Simulation summary

hybrid DFT (HSE06) gives rhombohedral Ag5PdAl9 (space group R3) ((10-10)-plane biaxial strain: +3.6%) a near-Fermi-level density of states (DOS, window half-width ≈ 0.4 eV) of 0.255 states/eV per atom.
SCAN gives rhombohedral Pb3CdSnTe5 (space group R3m) ((0001)-plane biaxial strain: -0.8%) a computed direct band gap of 0.728 eV.